Simulation summary

Task: estimate the ωB97M-V//ωB97X-D3(BJ) result for gaseous Fe(CO)3(thf) (name: tricarbonyl(tetrahydrofuran)iron) (remark: spin-contaminated).
Answer: energy change of the anion on relaxation from the neutral geometry -0.49 eV

Q: What does ωB97M-V//ωB97X-D3(BJ) give for gaseous HfCl4(NCMe) (name: (acetonitrile)tetrachlorohafnium)?
A: The E_anion(relaxed) − E_anion(vertical attachment) for an anion that rearranges is -1.00 eV.